Computed values

An O atom (bonded to 2 Ga and 1 Zn at 1.83 to 1.94 Å) in Ga-Zn-O in the amorphous phase (Ga:Zn at. ratio 2:1) (quenched, defect-free, sample ID 6) was studied in HSE06 on r2SCAN geometries (remark: such values missed their lab check; a learned potential made the glass), where its ¹⁷O quadrupolar coupling constant C_Q equals 5.85 MHz. An O atom (bonded to 1 Ga and 3 Zn at 1.85 to 2.07 Å) in Ga-Zn-O in the amorphous phase (Ga:Zn at. ratio 1:2) (quenched, defect-free, sample ID 4) was studied in HSE06 on r2SCAN geometries (remark: such values missed their lab check; a learned potential made the glass), where its ¹⁷O quadrupolar coupling constant C_Q equals 2.70 MHz. Within HSE06 on r2SCAN geometries, an O atom (bonded to 2 In, 1 Ga and 1 Zn; 3.44 Å from the defect) at interstitial H (charge -1; as a hydroxyl; nearest metals Zn at 2.4 Å, Zn at 2.4 Å, Zn at 2.4 Å, Ga at 2.6 Å and In at 2.7 Å) in amorphous indium gallium zinc oxide with an atomic ratio of In:Ga:Zn = 5:1:6 (remark: such values missed their lab check; a learned potential made the glass; it may ionize in a larger cell; metals trap two of the electrons, and in HSE06 such forms are almost never as stable as charge +1; includes a lasting rearrangement of the glass; the sign means little, as η is near 1) is found to have a ¹⁷O quadrupolar coupling constant C_Q of -1.89 MHz. Within LAK on r2SCAN geometries, an O atom (bonded to 1 In, 1 Ga and 1 Zn; 3.76 Å from the defect) at an O vacancy (charge +2; the missing O was bonded to 2 In, 1 Ga and 1 Zn; nearest metals Zn at 2.2 Å, Ga at 2.3 Å, In at 2.5 Å, In at 2.5 Å and Ga at 3.2 Å) in amorphous indium gallium zinc oxide with an atomic ratio of In:Ga:Zn = 4:1:1 (remark: such values missed their lab check; a learned potential made the glass; includes a lasting rearrangement of the glass) is found to have a ¹⁷O quadrupolar coupling constant C_Q of 4.92 MHz.